Q: What does r2SCAN+rVV10 give for the reaction Ru(chd)(CO)3 → C9H7O3Ru* + H* (by C-H scission; Ru(chd)(CO)3 = tricarbonyl(1,3-cyclohexadiene)ruthenium) at a full inhibitor layer of acetylacetone (enol) (bound by Hacac → C5H7O2* + ½ H2; 2.5 per nm²) on bare Ru(0001) (1.57 nm² cell) (remark: the inhibitors move aside, over an unknown barrier)?
A: The Bader charge of the reacting C atom at the transition state is -0.13 e and the Bader charge of the reacting H atom at the transition state is -0.08 e.